r2SCAN-D4//PBE0-D3(BJ) predicts that the gas-phase reaction Ti(OMe)4 → TiH(OMe)3 + HCHO (remark: not checked against measurements; the saddle lies below the separated products) has an activation enthalpy at 298 K (one step) of 228.2 kJ/mol. r2SCAN ΔSCF on r2SCAN+rVV10 geometries gives a C atom (bonded to 3 H and C; the lower in binding energy of 2 such) of intact adsorbed iPrOH on amorphous HfO2 with 6.7 OH per nm² (coverage 0.84 per nm²) (remark: its lab check passed, but had no case like this; one small patch, and a learned potential made the glass) a core-level C 1s binding energy (from the vacuum level of the adsorbate-free surface, calibrated to one measured line) of 289.55 eV.